Na2PtSe2 (Cmc21) by MACE-MPA-0 (machine-learned potential) -> shear modulus (Hill average) 12.85 GPa, Young's modulus (Hill average) 33.98 GPa, Poisson's ratio (Hill average) 0.322, longitudinal speed of sound in a polycrystal 2.914 km/s, transverse speed of sound in a polycrystal 1.493 km/s, elastic Debye temperature 175.1 K
Ta3NbMn2Ru6 (I4mm, no. 107) by MACE-MPA-0 (machine-learned potential) -> shear modulus (Hill average) 76.26 GPa, Young's modulus (Hill average) 204.4 GPa, highest zone-centre vibration of the computed cell 244.0 cm⁻¹, energy of mixing from Ta2MnRu3 and Nb2MnRu3 in the P4/mmm structure -0.462 meV/atom, Poisson's ratio (Hill average) 0.340, longitudinal speed of sound in a polycrystal 5.077 km/s
TiSn4Se10 (P-3m1, no. 164) by rVV10 -> shear modulus (Hill average) 17.19 GPa, Young's modulus (Hill average) 44.30 GPa, elastic constant C11 95.19 GPa, elastic constant C12 28.03 GPa, elastic constant C13 18.83 GPa
Ir5InAl4 (P4/mmm, no. 123) by PET-MAD-S 1.6 (machine-learned potential) -> shear modulus (Hill average) 103.0 GPa, Young's modulus (Hill average) 263.2 GPa, elastic constant C11 337.4 GPa, elastic constant C12 109.3 GPa, elastic constant C13 149.4 GPa, elastic constant C33 280.2 GPa
BaCa7Pb16 (Pm) by PET-MAD-S 1.6 (machine-learned potential) -> shear modulus (Hill average) 8.97 GPa, Young's modulus (Hill average) 24.74 GPa, highest zone-centre vibration of the computed cell 169.6 cm⁻¹, Poisson's ratio (Hill average) 0.379, longitudinal speed of sound in a polycrystal 2.376 km/s, transverse speed of sound in a polycrystal 1.049 km/s
V6Pd3NiAg2 (C2/m, no. 12) by MACE-MPA-0 (machine-learned potential) -> shear modulus (Hill average) 61.89 GPa, Young's modulus (Hill average) 165.5 GPa, highest zone-centre vibration of the computed cell 242.3 cm⁻¹, energy of mixing from V2PdAg and V2PdNi in the P4/mmm structure 12.46 meV/atom, Poisson's ratio (Hill average) 0.337, longitudinal speed of sound in a polycrystal 5.377 km/s
HfGeN2O (Cc, no. 9) by DFT (PBEsol) -> shear modulus (Hill average) 30.43 GPa, Young's modulus (Hill average) 81.13 GPa, transverse speed of sound in a polycrystal 2.314 km/s, elastic Debye temperature 299.1 K
Cu2FeAlO4 (P-3m1) by PET-OMat-S (machine-learned potential) -> shear modulus (Hill average) 71.54 GPa, Young's modulus (Hill average) 184.2 GPa, elastic constant C11 261.5 GPa, elastic constant C12 43.05 GPa, elastic constant C13 67.13 GPa, elastic constant C33 481.8 GPa
Cs4Pb4I9Br3 (Pm, no. 6) by PET-MAD-S 1.6 (machine-learned potential) -> shear modulus (Hill average) 6.15 GPa, Young's modulus (Hill average) 16.01 GPa, highest zone-centre vibration of the computed cell 122.6 cm⁻¹, energy of mixing from CsPbBr3 and CsPbI3 in the Pnma structure 6.866 meV/atom, Poisson's ratio (Hill average) 0.301, longitudinal speed of sound in a polycrystal 2.052 km/s
Ni5In (Cmmm, no. 65) by r2SCAN meta-GGA (remark: doubtful) -> shear modulus (Hill average) 77.61 GPa, Young's modulus (Hill average) 203.8 GPa, Poisson's ratio (Hill average) 0.313, longitudinal speed of sound in a polycrystal 5.491 km/s, transverse speed of sound in a polycrystal 2.865 km/s, elastic Debye temperature 417.4 K
Mn2HfWO8 (Cmmm, no. 65) by DFT (PBEsol) (remark: not the ground state) -> shear modulus (Hill average) 75.80 GPa, Young's modulus (Hill average) 194.7 GPa, largest spin moment on one atom 3.300 μB, Poisson's ratio (Hill average) 0.284, longitudinal speed of sound in a polycrystal 5.839 km/s, transverse speed of sound in a polycrystal 3.206 km/s
Sr2Cu3AuSn4 (P1, no. 1) by SevenNet-0 (machine-learned potential) -> shear modulus (Hill average) 15.25 GPa, Young's modulus (Hill average) 41.89 GPa, highest zone-centre vibration of the computed cell 177.5 cm⁻¹, energy of mixing from SrCu2Sn2 and SrAu2Sn2 in the C2/m structure 0.739 meV/atom, Poisson's ratio (Hill average) 0.374, longitudinal speed of sound in a polycrystal 3.214 km/s
Mn8Ga3Ge (Amm2, no. 38) by SevenNet-l3i5 (machine-learned potential) -> shear modulus (Hill average) 49.57 GPa, Young's modulus (Hill average) 135.2 GPa, highest zone-centre vibration of the computed cell 381.6 cm⁻¹, energy of mixing from Mn2Ge and Mn2Ga in the I4/mmm structure -18.95 meV/atom, Poisson's ratio (Hill average) 0.364, longitudinal speed of sound in a polycrystal 5.531 km/s
C14 Mg2Lu (P63/mmc) by PET-OMAD-S (machine-learned potential) -> shear modulus (Hill average) 23.94 GPa, Young's modulus (Hill average) 61.33 GPa, elastic constant C11 84.24 GPa, elastic constant C12 31.16 GPa, elastic constant C13 27.69 GPa, elastic constant C33 78.73 GPa
Nb4CrFeB4 (P4/m, no. 83) by MACE-MPA-0 (machine-learned potential) -> shear modulus (Hill average) 158.9 GPa, Young's modulus (Hill average) 403.0 GPa, highest zone-centre vibration of the computed cell 634.4 cm⁻¹, energy of mixing from Nb2FeB2 and Nb2CrB2 in the P4/mbm structure -10.26 meV/atom, Poisson's ratio (Hill average) 0.268, longitudinal speed of sound in a polycrystal 8.115 km/s
Pt8Ni (I4/mmm, no. 139) by MEAM (force field) -> shear modulus (Hill average) 67.12 GPa, Young's modulus (Hill average) 186.3 GPa, elastic constant C11 378.7 GPa, elastic constant C12 212.2 GPa, elastic constant C13 242.5 GPa, elastic constant C33 342.3 GPa
Zr4I4BrCl3 (P1, no. 1) by PET-OMat-S+D3(BJ) (machine-learned potential) -> shear modulus (Hill average) 15.61 GPa, Young's modulus (Hill average) 39.49 GPa, highest zone-centre vibration of the computed cell 296.9 cm⁻¹, energy of mixing from ZrICl and ZrIBr in the Cm structure 0.812 meV/atom, Poisson's ratio (Hill average) 0.265
Co5Si3 (Cmmm, no. 65) by PET-OMat-S (machine-learned potential) -> shear modulus (Hill average) 119.6 GPa, Young's modulus (Hill average) 304.2 GPa, highest zone-centre vibration of the computed cell 456.4 cm⁻¹, Poisson's ratio (Hill average) 0.272, longitudinal speed of sound in a polycrystal 7.168 km/s, transverse speed of sound in a polycrystal 4.012 km/s
Ba4Pd4LiAg3Zn4 (R3m, no. 160) by PET-OMat-S (machine-learned potential) -> shear modulus (Hill average) 16.34 GPa, Young's modulus (Hill average) 43.22 GPa, elastic constant C11 77.84 GPa, elastic constant C12 39.72 GPa, elastic constant C13 21.32 GPa, elastic constant C33 56.02 GPa
Hf5MnFe4 (P4/mmm, no. 123) by MACE-MPA-0 (machine-learned potential) -> shear modulus (Hill average) 89.69 GPa, Young's modulus (Hill average) 224.5 GPa, elastic constant C11 290.8 GPa, elastic constant C12 81.67 GPa, elastic constant C13 80.08 GPa, elastic constant C33 289.7 GPa
strontium telluride (SrTe) (P6_3/mmc, no. 194) by r2SCAN meta-GGA -> shear modulus (Hill average) 21.05 GPa, Young's modulus (Hill average) 52.50 GPa, elastic constant C11 56.67 GPa, elastic constant C12 24.26 GPa, elastic constant C13 18.79 GPa, elastic constant C33 75.32 GPa
Mn5Fe (P-6m2) by MEAM (force field) -> shear modulus (Hill average) 22.80 GPa, Young's modulus (Hill average) 64.76 GPa, highest zone-centre vibration of the computed cell 237.4 cm⁻¹, energy of mixing from Fe and Mn in the P6/mmm structure 0.218 meV/atom, Poisson's ratio (Hill average) 0.420, longitudinal speed of sound in a polycrystal 4.755 km/s
MgZrCo2 (Fm-3m) by EAM (force field) -> shear modulus (Hill average) 42.06 GPa, Young's modulus (Hill average) 114.4 GPa, elastic constant C11 161.3 GPa, elastic constant C12 123.7 GPa, elastic constant C44 71.47 GPa, Poisson's ratio (Hill average) 0.360
Al3B2P4As (Cm, no. 8) by PET-MAD-S 1.6 (machine-learned potential) -> shear modulus (Hill average) 70.49 GPa, Young's modulus (Hill average) 171.1 GPa, Poisson's ratio (Hill average) 0.214, Vickers hardness (empirical estimate) 10.64 GPa, longitudinal speed of sound in a polycrystal 8.117 km/s, transverse speed of sound in a polycrystal 4.898 km/s
Hf5ZrCO2 (Cm) by SevenNet-0 (machine-learned potential) -> shear modulus (Hill average) 40.92 GPa, Young's modulus (Hill average) 113.4 GPa, highest zone-centre vibration of the computed cell 506.3 cm⁻¹, energy of mixing from Zr6CO2 and Hf6CO2 in the P-31m structure -10.77 meV/atom, Poisson's ratio (Hill average) 0.386, longitudinal speed of sound in a polycrystal 4.282 km/s
Ga2In8AsP3Sb6 (Pm) by PET-MAD-S 1.6 (machine-learned potential) -> shear modulus (Hill average) 23.91 GPa, Young's modulus (Hill average) 61.85 GPa, highest zone-centre vibration of the computed cell 309.1 cm⁻¹, energy of mixing from GaIn4As2Sb3 and GaIn4P2Sb3 in the R3m structure 0.117 meV/atom, Poisson's ratio (Hill average) 0.293, Vickers hardness (empirical estimate) 3.610 GPa
Ba4TeSeH4 (Cmmm) by DFT-LDA -> shear modulus (Hill average) 20.13 GPa, Young's modulus (Hill average) 52.12 GPa, highest zone-centre vibration of the computed cell 893.6 cm⁻¹, Poisson's ratio (Hill average) 0.295, longitudinal speed of sound in a polycrystal 3.607 km/s, transverse speed of sound in a polycrystal 1.946 km/s
Au4Ag (C2/m, no. 12) by SevenNet-l3i5 (machine-learned potential) (remark: doubtful) -> shear modulus (Hill average) 14.30 GPa, Young's modulus (Hill average) 41.32 GPa, Poisson's ratio (Hill average) 0.445, longitudinal speed of sound in a polycrystal 2.967 km/s, transverse speed of sound in a polycrystal 0.933 km/s, elastic Debye temperature 120.5 K
K2NaBP2 (C2/m) by r2SCAN meta-GGA -> shear modulus (Hill average) 9.67 GPa, Young's modulus (Hill average) 25.31 GPa, Poisson's ratio (Hill average) 0.309, longitudinal speed of sound in a polycrystal 4.426 km/s, transverse speed of sound in a polycrystal 2.328 km/s, elastic Debye temperature 258.4 K
Pd2AgSn2 (P-3m1) by PET-OMat-S (machine-learned potential) -> shear modulus (Hill average) 23.89 GPa, Young's modulus (Hill average) 65.96 GPa, elastic constant C11 116.6 GPa, elastic constant C12 81.47 GPa, elastic constant C13 66.51 GPa, elastic constant C33 174.0 GPa
Nb4AgAu3In4 (Imm2, no. 44) by PET-OMat-S (machine-learned potential) -> shear modulus (Hill average) 40.99 GPa, Young's modulus (Hill average) 109.5 GPa, highest zone-centre vibration of the computed cell 189.2 cm⁻¹, energy of mixing from NbAuIn and NbAgIn in the P63/mmc structure -0.660 meV/atom, Poisson's ratio (Hill average) 0.335, longitudinal speed of sound in a polycrystal 3.878 km/s
IrGeP (Pmn2_1, no. 31) by GAM -> shear modulus (Hill average) 111.0 GPa, Young's modulus (Hill average) 266.4 GPa, Poisson's ratio (Hill average) 0.200, longitudinal speed of sound in a polycrystal 5.385 km/s, transverse speed of sound in a polycrystal 3.297 km/s, elastic Debye temperature 429.7 K